Ni4PdPt (C2/m) was studied in r2SCAN+SOC, where its MAE density equals 1.77 MJ/m³, its E_MAE equals 0.20 meV per magnetic atom, its μ₀H_a equals 7.0 T, its dimensionless magnetic hardness (κ) equals 2.34 and its BH_max limit equals 81 kJ/m³.
Within r2SCAN meta-GGA, a cobalt-for-hafnium substitution (CoHf) in Hf33.33O66.67 glass (⟨…⟩ over sites) (remark: the same calculation in HSE06 failed its lab check; a learned potential made the glass) is found to have a (-/2-) CTL above the VBM of 1.69 eV and a (2-/3-) CTL above the VBM of 3.92 eV.
Within r2SCAN meta-GGA, the 197Au Mössbauer spectrum of Ni2AuTe3 (P-3m1) is found to have a QS(Au) of -0.57 mm/s, an EFG Vzz (Au) of -5.35 ×10²¹ V/m² and an Au quadrupolar asymmetry parameter ηQ of 0.00.
Sc2(SeO3)3 (P6_3/m) (T = 300 K) was studied in r2SCAN meta-GGA, where its a-axis lattice thermal conductivity equals 0.90 W/(m·K), its lattice thermal conductivity along [010] equals 0.90 W/(m·K) and its c-axis lattice thermal conductivity equals 3.2 W/(m·K).
Within r2SCAN meta-GGA, NaMg2(SeO3)2(OH) (Pnma) is found to have an effective mass of the electron polaron of 6.2 mₑ.
Mg4AuGe (P4/mmm) was studied in r2SCAN meta-GGA, where its EFG Vzz (Au) equals -7.15 ×10²¹ V/m² and its Au quadrupolar asymmetry parameter ηQ equals 0.00.
C19H18N2 (P-1) was studied in r2SCAN+rVV10 shifted to the HSE06 gap, where its constringence equals 9.0.
FePt6Au (P4/mmm) was studied in r2SCAN+SOC, where its E_MAE equals 1.1 meV per magnetic atom.
Within r2SCAN+rVV10 and r2SCAN, Hf2TeS6 (C2/m) is found to have a polaron effective mass mp* (holes) of 1.9 mₑ.
F on S's site in Bi2OS2 (P4/nmm) (site 2c at 0.25 0.25 0.81, in the growth that favours it most) was studied in r2SCAN+rVV10 with HSE06 band edges (remark: further charges may be stable), where its defect formation energy E^f for a mid-gap Fermi level equals 0.08 eV.
Within r2SCAN+rVV10 shifted to the HSE06 gap, Rb8Br3Cl4 (C2/m) is found to have a long-wavelength limit of the optical refractive index n∞ of 1.83, an ε_inf of 3.36, a RI at 589 nm of 1.40, a long-wavelength birefringence of 0.067, a birefringence at a wavelength of 589 nm of 0.258 and a threshold energy for direct absorption of 1 per micrometer of 0.85 eV.
The Mössbauer hyperfine parameters of 121Sb in MnSbO4 (I4_1md) was studied in r2SCAN meta-GGA, where its quadrupole coupling eQV_zz at the Sb site equals 2.14 mm/s, its EFG Vzz (Sb) equals -4.89 ×10²¹ V/m² and its Sb quadrupolar asymmetry parameter ηQ equals 0.36.